DFT results

We ran r2SCAN on the (11-20) facet of Cd<sub>2</sub>Hg<sub>2</sub>STe<sub>3</sub> (R3m) (9.0 Å film) and found that its IP is 5.5 eV. We ran HISS on an Au-on-Pd substitution (12-fold site) in YPd<sub>5</sub>Si (P4/mmm) (1 in 20) and found that its near-Fermi-level density of states (DOS, window half-width ≈ 0.4 eV) is 0.147 states/eV per atom. When the (0001) facet of IrCo<sub>2</sub>Al<sub>4</sub> (R-3m) (6.5 Å film) is calculated with HSE06, the calculated bandgap is 0.0 eV. When a two-dimensional crystal of Pt<sub>3</sub>TiTeSe<sub>7</sub> (Cm) (1 layer) is calculated with HSE06+D3(BJ) (remark: doubtful: it includes the strain energy of another functional's geometry), the ΔH<sub>f</sub> is -0.4 eV atom⁻¹. When the (110) facet of ruthenium metal (Fm-3m) (16.0 Å film) is calculated with r2SCAN, the surface energy γ is 2.9 J m-2. When Ba<sub>2</sub>Ca<sub>2</sub>Cd<sub>2</sub>AsPBi<sub>2</sub> (Cm) is calculated with PBEsol (remark: doubtful: the gap is so narrow that the bands may be inverted), the average electron effective mass is 0.30 m_e. When an As-on-Ge substitution in PdPtGe (P6<sub>3</sub>mc) (1 in 12) is calculated with optPBE-vdW, the near-Fermi-level density of states (DOS, window half-width ≈ 0.4 eV) is 0.354 states/eV per atom. When a P-on-S substitution (site 3 of 6) in Sb<sub>3</sub>AsS<sub>6</sub> (P2<sub>1</sub>/m) (1 in 24) is calculated with r2SCAN+D3(BJ)-ATM, the substitution energy E<sub>sub</sub> is 1.4 eV. When the (10-10) facet of Sc<sub>2</sub>Co<sub>3</sub>Si (P6<sub>3</sub>/mmc) (8.6 Å film) is calculated with PBEsol, the calculated bandgap is 0.0 eV. We ran r2SCAN on neutral He in an interstitial position in Y<sub>3</sub>NiZn<sub>2</sub>Al<sub>3</sub> (P-62m) (27-atom cell) and found that its largest host-atom relaxation distance is 0.209 angstrom. We ran AM05 on the (100) surface of In4GaAs2Sb3 (I-4m2) (6.7 Å film) (remark: doubtful: it includes the strain energy of another functional's geometry) and found that its surface energy γ is 0.5 J m-2. We ran HSE06 on a neutral Zn vacancy (site 2 of 4) in Zn7Ga3 (P-1) (30-atom cell) (remark: doubtful) and found that its near-Fermi-level density of states (DOS, window half-width ≈ 0.4 eV) is 0.215 states/eV per atom. When KSrBi (P6<sub>3</sub>/mmc) is calculated with PBEsol (remark: without LO-TO splitting), the highest optical phonon frequency at Γ is 141 cm^-1. When Sc substituting for Ta in TaNb2W5 (I4/mmm) (1 in 4) is calculated with PBEsol, the near-Fermi-level density of states (DOS, window half-width ≈ 0.4 eV) is 0.602 states/eV per atom. We ran r2SCAN on Cu<sub>4</sub>CrFeSn<sub>2</sub>S<sub>8</sub> (I-4m2) and found that its V/N is 20 Å³/atom. We ran HSE06 on the (100) surface of CoNi3Al3 (Imm2) (4.0 Å film) and found that its calculated bandgap is 0.0 eV.